{"compound": "cobalt monosilicide (CoSi)", "space_group": "Pnma", "system": "+0.5% uniaxial strain parallel to [010]", "method": "DFT-r2SCAN", "cell volume per atom [Å³ per atom]": 11.4}
{"compound": "Fe3GaSi2", "space_group": "P6/mmm", "system": "+1.6% biaxial strain in (0001), no Poisson relaxation", "method": "DFT-HSE06", "net magnetization [μ_B/atom]": 0.00}